[MACE-MPA-0 (machine-learned potential)] NaInSTe in Cc: enthalpy of formation = -0.74 eV atom⁻¹